According to AFQMC on cohesion (against r2SCAN+rVV10), TlInSe2 [R-3m] has a correction by AFQMC to the cohesive energy of -0.06 eV per atom.
According to DFT-r2SCAN, Fe3NiP2 [Pmc21] has a bulk modulus of 215 GPa.